Computed values

- amorphous SiO2 surface with an OH density of 4.1 nm⁻², reaction O-[C3H9Si]* + Hf(OiPr)4 → O-Hf(OiPr)3* + [C3H9Si]OiPr (Hf(OiPr)4 = tetraisopropoxohafnium) at a full inhibitor layer of (dimethylamino)trimethylsilane (bound by SiMe3(NMe2) + H* → SiC3H9* + C2H7N; 2.8 per nm²), less one molecule per cell,, 1.45 nm² cell, gas at 10 Pa: transition-state theory on optB88-vdW//r2SCAN+rVV10 (remark: not checked against measurements; crowded by its periodic images; from a constrained structure, not a true saddle; one patch of a glass that a learned potential made; the slab has a lower form; the top may be a constrained point on the way into the layer; with estimated vibrations) log10 of the net rate per site in s⁻¹ at 150 °C, ignoring competing reactions 1.4, log10 of the net rate per site in s⁻¹ at 250 °C, ignoring competing reactions 0.1, log10 of the net rate per site in s⁻¹ at 350 °C, ignoring competing reactions -0.7